PdPt7 (space group Fm-3m), (331) surface by DFT-r2SCAN => surface energy 1.92 J/m²
orthorhombic Y6Rh5Cu (space group Cmmm, orthorhombic), (112) slab by DFT-r2SCAN => surface energy 1.31 J/m²
cubic Cu6FeO8 (space group Fm-3m, cubic), (111) slab by DFT-r2SCAN => surface energy 0.84 J/m²
D88 Mn5Ge3, (10-12) slab by DFT-PBEsol => surface energy 1.63 J/m²
CuPt-ordered In2SbAs (space group R3m, rhombohedral), (01-18) slab by r2SCAN+rVV10 => surface energy 0.59 J/m²
rhombohedral Rb6Ba2CaI12 (space group R-3, rhombohedral), (02-21) slab by DFT-r2SCAN => surface energy 0.14 J/m²
tetragonal TiNi9Si2 (space group P4/mmm, tetragonal), (100) slab, nonmagnetic calculation by DFT-r2SCAN => surface energy 2.67 J/m²
monoclinic C5H4 (space group P2_1/m, monoclinic), (10-2) slab by r2SCAN+rVV10 => surface energy 0.17 J/m²